Calculated properties

formula & space group & functional & result \\
\hline
Rb$_2$Ac$_2$NpS$_6$ & C2/m, No. 12 & r2SCAN+rVV10 & magnetic polarization J 0.095 T \\
C13H9BrN2O2 & P21 & r2SCAN+rVV10 & valence-band separation E$_{v1}$ − E$_{v2}$ 0.00 eV \\
Rb2Ce2US6 & C2/m & r2SCAN+rVV10 & ΔE$_{hull}$ 34 meV/atom; cohesive energy 5.18 eV atom⁻¹; mass density 4.22 g cm⁻³; energy of formation including the spin-orbit interaction -2.017 eV atom⁻¹ \\
TaPdZn$_2$ & P4/mmm, No. 123 & r2SCAN meta-GGA & Ta-site V$_{zz}$ 20.7 ×10²¹ V/m²; asymmetry parameter η of the Ta EFG tensor 0.00; Ta quadrupolar coupling constant C$_Q$ (absolute value) 1585 MHz; highest ν$_{NQR}$(Ta) 340 MHz; Pd-site V$_{zz}$ 2.71 ×10²¹ V/m²; asymmetry parameter η of the Pd EFG tensor 0.00 \\